{"formula": "ordered GaSe0.5S0.5", "case": "2D form, under an in-plane biaxial strain of +4.5%", "xc": "PET-OMAD-S (machine-learned potential)", "E_strained − E_unstrained [meV per atom]": 31.62, "mean in-plane 2D stress (positive = tensile) [N/m]": 3.475}
{"formula": "BaSrHf2O6", "sg": "P4/mmm", "case": "-1% biaxial strain in the (001) plane", "xc": "DFT (PBEsol)", "E_strained − E_unstrained [meV per atom]": 3.895, "mean in-plane stress σ∥ (positive = tensile) [GPa]": -4.239}
{"formula": "ordered Sn0.5Ge0.5", "sg": "C2/m", "case": "+1.5% (001) biaxial strain", "xc": "PET-OMAD-S (machine-learned potential)", "E_strained − E_unstrained [meV per atom]": 3.132, "mean in-plane stress σ∥ (positive = tensile) [GPa]": 1.450}
{"formula": "NiPtCo6", "sg": "P-6m2", "case": "+1.6% strain applied along the [0001] axis", "xc": "EAM (force field)", "E_strained − E_unstrained [meV per atom]": 2.432, "uniaxial stress σ (positive in tension) [GPa]": 4.269}
{"formula": "AlInN2", "sg": "R3m", "case": "+2% biaxial strain in the (0001) plane, other dimensions held", "xc": "DFT (PBEsol)", "E_strained − E_unstrained [meV per atom]": 11.52, "mean in-plane stress σ∥ (positive = tensile) [GPa]": 7.004}
{"formula": "Sn2Ge5Si", "sg": "I-42m", "case": "+2% biaxial strain in the (001) plane, other dimensions held", "xc": "PET-OMAD-S (machine-learned potential)", "E_strained − E_unstrained [meV per atom]": 7.819, "mean in-plane stress σ∥ (positive = tensile) [GPa]": 2.370}
{"formula": "Lu2YLaO6", "sg": "Pm", "case": "-2% strain applied along the [100] axis", "xc": "revTPSS", "E_strained − E_unstrained [meV per atom]": 7.056, "uniaxial stress σ (positive in tension) [GPa]": -2.425}
{"formula": "TiPtMgO4", "sg": "Imma", "case": "-2% strain applied along the [001] axis", "xc": "DFT (PBEsol)", "E_strained − E_unstrained [meV per atom]": 1.499, "uniaxial stress σ (positive in tension) [GPa]": -1.843}
{"formula": "Ni2PCl", "sg": "P-4m2", "case": "+1% biaxial strain in the (001) plane", "xc": "WC", "E_strained − E_unstrained [meV per atom]": 1.195, "mean in-plane stress σ∥ (positive = tensile) [GPa]": 1.425}
{"formula": "ordered Si0.5Ge0.5", "sg": "P-6m2", "case": "-1.5% (10-10) biaxial strain", "xc": "MACE-MPA-0 (machine-learned potential)", "E_strained − E_unstrained [meV per atom]": 5.283, "mean in-plane stress σ∥ (positive = tensile) [GPa]": -2.631}
{"formula": "Ag3SnP7", "sg": "P21/m", "case": "+3% biaxial strain in the (001) plane, other dimensions held", "xc": "DFT (r2SCAN)", "remark": "doubtful", "E_strained − E_unstrained [meV per atom]": 17.83}
{"formula": "dipotassium disilicate", "sg": "I4_1/a", "case": "-1% (110) biaxial strain", "xc": "PET-OMAD-S (machine-learned potential)", "E_strained − E_unstrained [meV per atom]": 0.632, "mean in-plane stress σ∥ (positive = tensile) [GPa]": -0.542}
{"formula": "Cd3STe2", "sg": "Cm", "case": "+1.2% biaxial strain in the (001) plane", "xc": "PET-OMAD-S (machine-learned potential)", "E_strained − E_unstrained [meV per atom]": 1.892, "mean in-plane stress σ∥ (positive = tensile) [GPa]": 0.825}
{"formula": "ordered Y3Ta0.5Nb0.5O7", "sg": "C2/m", "case": "-0.75% (010) biaxial strain", "xc": "SevenNet-l3i5+D3(BJ) (machine-learned potential)", "E_strained − E_unstrained [meV per atom]": 1.505, "mean in-plane stress σ∥ (positive = tensile) [GPa]": -2.425}
{"formula": "CuPt-ordered In0.5Ga0.5As", "case": "+1.5% (0001) biaxial strain", "xc": "DFT (PBE)", "E_strained − E_unstrained [meV per atom]": 4.265, "mean in-plane stress σ∥ (positive = tensile) [GPa]": 1.632}
{"formula": "bismuth oxyselenide", "sg": "I4/mmm", "case": "-1.6% strain applied along the [001] axis", "xc": "PBEsol+D3(BJ)", "E_strained − E_unstrained [meV per atom]": 1.696, "uniaxial stress σ (positive in tension) [GPa]": -1.901}
{"formula": "wurtzite zinc telluride", "sg": "P6_3mc", "case": "under biaxial strain of +3% in the (0001) plane, other dimensions fixed", "xc": "DFT (LDA)", "remark": "doubtful: it includes the strain energy of another functional's geometry", "E_strained − E_unstrained [meV per atom]": 36.35}
{"formula": "Ga2Mo2HfSc", "sg": "Amm2", "case": "+1.5% strain applied along the [010] axis", "xc": "DFT (PBEsol)", "E_strained − E_unstrained [meV per atom]": 1.800, "uniaxial stress σ (positive in tension) [GPa]": 2.404}
{"formula": "HgVLu", "sg": "Fmm2", "case": "under biaxial strain of -3% in the (010) plane, other dimensions fixed", "xc": "MACE-MPA-0 (machine-learned potential)", "E_strained − E_unstrained [meV per atom]": 18.80, "mean in-plane stress σ∥ (positive = tensile) [GPa]": -5.354}
{"formula": "MgBaK2P2O8", "sg": "P-3m1", "case": "-1.5% (0001) biaxial strain", "xc": "PET-OMat-S+D3(BJ) (machine-learned potential)", "E_strained − E_unstrained [meV per atom]": 4.215, "mean in-plane stress σ∥ (positive = tensile) [GPa]": -3.490}
{"formula": "W2Mo2S3Se5", "sg": "Pm", "case": "-2.4% biaxial strain in the (001) plane", "xc": "GFN1-xTB (tight binding)", "E_strained − E_unstrained [meV per atom]": 13.20, "mean in-plane stress σ∥ (positive = tensile) [GPa]": -4.941}
{"formula": "HfTiO4", "sg": "Pc", "case": "-1% biaxial strain in the (010) plane", "xc": "DFT (PBEsol)", "E_strained − E_unstrained [meV per atom]": 3.123, "mean in-plane stress σ∥ (positive = tensile) [GPa]": -4.511}
{"formula": "AlIn5N6", "sg": "P3m1", "case": "+0.75% (0001) biaxial strain", "xc": "PBEsol+D3", "E_strained − E_unstrained [meV per atom]": 1.211, "mean in-plane stress σ∥ (positive = tensile) [GPa]": 1.782}
{"formula": "Ru5Si3", "sg": "Pbam", "case": "+2.4% [001] uniaxial strain, lateral dimensions fixed", "xc": "PET-OMat-S (machine-learned potential)", "E_strained − E_unstrained [meV per atom]": 9.331, "uniaxial stress σ (positive in tension) [GPa]": 9.247}